DFT results

crystal	space group	case	method	mean lattice thermal conductivity at 300 K by the Boltzmann equation in PBEsol [W/(m K)]
orthorhombic SrTa$_2$S$_4$	Pmm2	temperature: 300	Boltzmann equation in PBEsol	12.73
orthorhombic ScGeAsS$_2$	Pmn2$_1$	temperature: 300	Boltzmann equation in PBEsol	5.59